formula; symmetry; case; method; remark; result
clean c-TaN(100) with a distorted structure; -; "C atom (bonded to H, 2 C and Hf; one of 5 alike) of intact adsorbed HfCp(NMe2)3, coverage 0.65 × 10¹⁴ cm⁻²"; r2SCAN ΔSCF on r2SCAN+rVV10 geometries; "its lab check passed, but had no case like this; the thin slab distorts; the surface is metastable, as it has a lower form; the slab is probably too thin, so it may be 0.4 eV off; a bond of the surface opens; the hole is probably overscreened in this small cell; a charge-transfer final state, so the main line may lie higher"; C 1s core-electron binding energy (CEBE) from EF on a scale anchored to one measured line 285.23 eV
platinum silicide (Pt2Si3); P6_3/mmc, #194; r2SCAN-relaxed structure; r²SCAN; -; "ρ₀λ product along a (constant mean free path approximation) 11.6 ×10⁻¹⁶ Ω m²; (ρ₀λ)_c, constant mean free path 18.6 ×10⁻¹⁶ Ω m²; ratio λ/⟨σ⟩ of mean free path to direction-averaged conductivity (constant λ) 13.3 ×10⁻¹⁶ Ω m²"
gas-phase reaction PCl2(OMe) → PCl2 + OMe; -; -; PBE0-D3(BJ); not checked against measurements; "bond dissociation enthalpy at 298 K 341.4 kJ mol⁻¹; ΔS of reaction at T = 298 K and p = 1 bar 173 J/(mol K)"
a-SiO2 slab with 4.1 surface OH per nm²; -; "reaction O-H* + Ru(dmpd)2 → O-Ru(dmpd)* + Hdmpd (Ru(dmpd)2 = bis(2,4-dimethylpentadienyl)ruthenium) at a full inhibitor layer of bis(dimethylamino)dimethylsilane (bound by SiMe2(NMe2)2 + H* → SiC4H12N* + C2H7N; 2.1 per nm²), less one molecule per cell,, cell footprint 1.45 nm², gas pressure set to 10 Pa"; transition-state theory on r2SCAN+rVV10; "not checked against measurements; one patch of a glass that a learned potential made; the reference layer relaxed to a lower form; the slab has a lower form; with estimated vibrations"; "Ea(from adsorbed state, 250 °C) in the Arrhenius rate law 1.21 eV; log10 of the attempt frequency for reaction from the adsorbed state in s⁻¹ at 250 °C 13.8; log k (base 10, k in s⁻¹) for the surface reaction from the adsorbed state at 250 °C 2.2; log10 of the backward rate constant (s⁻¹) at 250 °C 4.6; Arrhenius-form activation energy for release of the gaseous product from the surface at 250 °C 1.41 eV; log10 of the frequency factor for desorption of the gaseous product in s⁻¹ at 250 °C 19.7"
amorphous Al2O3 with 7.2 OH per nm²; -; "reaction O-H* + MoF6 → O-MoF5* + HF at a full inhibitor layer of bis(dimethylamino)dimethylsilane (bound by SiMe2(NMe2)2 + H* → SiC4H12N* + C2H7N; 1.8 per nm²), 1.11 nm² cell"; r2SCAN+rVV10; "one patch of a glass that a learned potential made; the slab has a lower form"; "transition-state Bader charge of the reacting O atom -1.29 e; transition-state Bader charge of the reacting H atom 0.68 e; transition-state Bader charge of the reacting Mo atom 2.88 e; transition-state Bader charge of the reacting F atom -0.73 e"
SiH2I adsorbed on Mo(321); -; -; rev-vdW-DF2; some starts fell apart, so it may be short-lived; "nearest-neighbour Si_ads–Mo_surf distance 2.50 angstrom; nearest-neighbour H_ads–Mo_surf distance 1.86 angstrom; max. Si-H bond length (adsorbate) 1.71 angstrom; length of the Si–I bond in the adsorbed state 2.49 angstrom"
the aqueous cleavage of the Si-F bond of Si(OSiH3)(OH)2-F (a cluster model of fluorinated SiO2) by OH⁻; -; 3 further explicit waters, etchant at 1 mol/L, associative path; r2SCAN-D4/SMD//B3LYP-D4; this method missed its lab check; "ΔGRC relative to isolated reactants (T = 25 °C) -30.1 kJ mol⁻¹; free energy of activation from the separated reactants to the first transition state at 25 °C (Si–O bond formation with 2 hydrogen transfers) 17.8 kJ mol⁻¹; ΔG(separated reactants → intermediate adduct) at 25 °C -25.8 kJ mol⁻¹; ΔG(isolated reactants → transition state 2) for cleavage of the Si–F bond at 25 °C -18.9 kJ mol⁻¹; Gibbs energy ΔG of the post-reactive complex relative to the reactants at infinite separation (25 °C) -46.4 kJ mol⁻¹"
4H-SiC; P63mc; Pd on C's site, 4H polytype, hexagonal (h) C site, charge +2, no free-carrier scattering, 1e20 defects/cm³; HSE06 (partly with r2SCAN force constants) + T-matrix and Boltzmann transport; "the same calculation in r2SCAN missed its lab check on dopants that give free carriers; from a small supercell, whose images affect the defect strongly"; "mean inverse phonon lifetime at 2 THz from the defect mass difference alone 1.0 ns⁻¹; mean inverse phonon lifetime at 3 THz from the defect mass difference alone 7.5 ns⁻¹; mean inverse phonon lifetime at 4 THz from the defect mass difference alone 47 ns⁻¹; mean inverse phonon lifetime at 6 THz from the defect mass difference alone 350 ns⁻¹; mean inverse phonon lifetime at 8 THz from the defect mass difference alone 85 ns⁻¹; mean inverse phonon lifetime at 12 THz from the defect mass difference alone 73 ns⁻¹"
bare tetragonal W2N(001), of the β-Mo2N type; -; reaction RuO4 → RuO3* + O*, cell footprint 1.46 nm², gas pressure set to 10 Pa; transition-state theory on rev-vdW-DF2//r2SCAN+rVV10; "this method missed its lab check on sticking probabilities; a higher saddle may lie on the way; its electronic state is in doubt; other bonds change too; the saddle may be that of another motion; the slab has a lower form"; "Ea(from adsorbed state, 250 °C) in the Arrhenius rate law 1.03 eV; log k (base 10, k in s⁻¹) for the surface reaction from the adsorbed state at 250 °C 3.7; log10 of the site-normalized forward reaction rate in s⁻¹ at 250 °C, treating the reaction as irreversible 3.6"
the gas-phase reaction BMe3(NH3) → BMe3 + NH3; -; -; a collision-limit estimate on CCSD(T)//PBE0-D3(BJ); not checked against measurements; maximum possible log10 k∞ at 200 °C, k∞ in s⁻¹ 12.3
gaseous PtCl2(CO); -; name: carbonyldichloroplatinum; binary-encounter-Bethe (BEB) theory on Hartree-Fock orbitals with an ωB97M-V threshold; "not checked against measurements; Hartree-Fock's electronic state may differ from DFT's"; "kiz (Maxwellian, Te = 2 eV) 2.3e-16 m³/s; kiz (Maxwellian, Te = 3 eV) 2.2e-15 m³/s; kiz (Maxwellian, Te = 5 eV) 1.6e-14 m³/s; kiz (Maxwellian, Te = 10 eV) 8.6e-14 m³/s"
C-type yttrium oxide; -; O–O complex (O_i–O_i), lowest-energy configuration for each charge state; HSE; not checked against measurements; "P_min (q = 0), lowest principal value of the elastic dipole tensor Pij (P > 0 for expansion) 5.0 eV; median of the three elastic dipole tensor eigenvalues for the defect with charge 0 (positive when the crystal tends to expand) 16.4 eV; largest principal value of the elastic dipole tensor in charge state 0 (positive for lattice expansion) 19.9 eV"